With HSE06 on r²SCAN geometries, we obtain for a Ga atom (bonded to 5 O; 3.35 Å from the defect) at interstitial H (charge +1; as a hydroxyl; nearest metals In at 2.5 Å, In at 2.7 Å, Ga at 2.7 Å, Ga at 2.9 Å and In at 3.1 Å) in amorphous-phase InGaZnO4 (remark: such values missed their lab check; a learned potential made the glass) a ⁷¹Ga quadrupolar coupling constant C_Q of 21.2 MHz.